TiNbRu2 (110) in Fm-3m, 6.6 Å thick film | DFT (LDA) (remark: doubtful: it includes the strain energy of another functional's geometry) | surface energy: 2.72 J/m²
PtRu2GaAl2 (100) in Cmmm, 8.5 Å thick film | PET-OMat-S (machine-learned potential) | surface energy: 1.83 J/m²
NaCl-type sodium iodide (001), 12.8 Å thick film | DFT-PBE | surface energy: 0.09 J/m²
MgZnSe2 (11-20) in P3m1, 4.1 Å thick film | PET-OMAD-S (machine-learned potential) | surface energy: 0.35 J/m²
Sr4SSe3 (10-10) in R-3m, 5.0 Å thick film | DFT-PBEsol | surface energy: 0.78 J/m²
rocksalt thallium bromide (001) in Fm-3m, 16.9 Å thick film | r2SCAN+SOC (remark: doubtful: it includes the strain energy of another functional's geometry) | surface energy: 0.10 J/m²
zincblende indium nitride (110), 3.5 Å thick film | MACE-MPA-0 (machine-learned potential) | surface energy: 0.99 J/m²
TaPO in P21/c, (010) surface, 5.7 Å film | DFT (r2SCAN) (remark: doubtful: it includes the strain energy of another functional's geometry) | surface energy: 1.17 J/m²
TaWC in P3m1, (11-20) surface, 6.1 Å film | DFT-PBE (remark: doubtful: it includes the strain energy of another functional's geometry) | surface energy: 3.60 J/m²
LaPtGe in I41md, (110) surface, 6.1 Å film | DFT (r2SCAN) (remark: doubtful: it includes the strain energy of another functional's geometry) | surface energy: 1.10 J/m²
L12 Fe3Pt in Pm-3m, (111) surface, 8.5 Å film | DFT-PBE (remark: doubtful: it includes the strain energy of another functional's geometry) | surface energy: 1.85 J/m²
WC-type zirconium monosulfide (11-20) in P-6m2, 3.5 Å thick film | PET-OMat-S (machine-learned potential) | surface energy: 1.24 J/m²